DFT results

Within PBEsol on HSE06 geometries, a pair made of substitutional magnesium on the aluminum site and substitutional carbon on the nitrogen site (Mg_{Al}–C_{N}) in wurtzite aluminium nitride (P6_3mc, no. 186) (charge 0, spin 1, about Cs symmetry, nucleus: N with 4 Al at 1.87 to 1.92 Å, 3.11 Å from the atom with the most spin, mean of 2 alike) (remark: the ground state is unsure) is found to have a ¹⁴N Fermi contact hyperfine constant of 1.20 MHz, a dipolar hyperfine coupling T of ¹⁴N (A∥ = A_iso + 2T) of 1.87 MHz, an e²Qq/h (¹⁴N) of 0.41 MHz and a Voronoi atomic spin population ρ of 0.068 electrons.

Within PBEsol on HSE06 geometries, a pair made of substitutional silicon on the boron site and substitutional carbon on the nitrogen site (Si_{B}–C_{N}) in cubic boron nitride (F-43m, no. 216) (charge +1, spin 1/2, about C3v symmetry, nucleus: N with 4 B at 1.56 Å, 4.24 Å from the atom with the most spin, mean of 3 alike) (remark: probably depends on the cell's size) is found to have a ¹⁴N Fermi contact hyperfine constant of 0.39 MHz, a dipolar hyperfine coupling T of ¹⁴N (A∥ = A_iso + 2T) of 0.96 MHz, an e²Qq/h (¹⁴N) of 0.14 MHz and a Voronoi atomic spin population ρ of 0.015 electrons.

Substitutional mercury on the silicon site (Hg_{Si}) in beta-trisilicon tetranitride (charge +1, spin 3/2, about C1 symmetry, nucleus: N with 2 Si at 1.71 to 1.73 Å and 1 Hg at 2.06 Å, 3.45 Å from the atom with the most spin) was studied in DD-PBE0 on HSE06 geometries (remark: the ground state is unsure), where its ¹⁴N Fermi contact hyperfine constant equals 7.72 MHz, its dipolar hyperfine coupling T of ¹⁴N (A∥ = A_iso + 2T) equals 10.1 MHz, its e²Qq/h (¹⁴N) equals 3.63 MHz and its Voronoi atomic spin population ρ equals 0.664 electrons.

Within HSE06, a pair made of substitutional phosphorus on the silicon site and substitutional carbon on the nitrogen site (P_{Si}–C_{N}) in sinoite (disilicon dinitride oxide) (charge -1, spin 1/2, about C1 symmetry, nucleus: N with 2 Si at 1.68 to 1.70 Å and 1 P at 1.86 Å, 1.86 Å from the atom with the most spin) (remark: this charge is never the stable one) is found to have a ¹⁴N Fermi contact hyperfine constant of 81.3 MHz, a dipolar hyperfine coupling T of ¹⁴N (A∥ = A_iso + 2T) of 8.81 MHz, an e²Qq/h (¹⁴N) of -2.34 MHz, a nuclear quadrupole coupling asymmetry η of 0.49, a Voronoi atomic spin population ρ of 0.197 electrons and a s-orbital spin population in the atom's PAW sphere of 0.027 electrons.

A pair made of substitutional magnesium on the gallium site and substitutional aluminum on the gallium site (Mg_{Ga}–Al_{Ga}) in wurtzite gallium(III) nitride (P6_3mc, no. 186) (charge 0, spin 1/2, about C1 symmetry, nucleus: N with 3 Ga at 1.90 to 1.91 Å and 1 Mg at 2.04 Å, 3.34 Å from the atom with the most spin) was studied in PBEsol on HSE06 geometries (remark: may not be the lowest state of this charge; not fully relaxed; the cell is far too small for this state; not a gapped ground state in this method), where its ¹⁴N Fermi contact hyperfine constant equals 0.59 MHz, its dipolar hyperfine coupling T of ¹⁴N (A∥ = A_iso + 2T) equals 1.21 MHz, its e²Qq/h (¹⁴N) equals -1.75 MHz and its Voronoi atomic spin population ρ equals 0.031 electrons.